{"compound": "tetragonal molybdenum monoboride", "method": "r2SCAN with spin–orbit coupling + Boltzmann transport", "remark": "the same calculation in r2SCAN missed its lab check", "phonon-limited electron mean free path at 295 K along the a axis, calculated as ρλ divided by the phonon-limited resistivity [nm]": 7.51, "electron mean free path λ along c at 295 K, from the ρλ product and the phonon-limited resistivity [nm]": 8.40, "a-axis electron mean free path at 295 K (current-weighted average) [nm]": 8.20, "current-weighted electron mean free path along the c axis at 295 K [nm]": 8.90}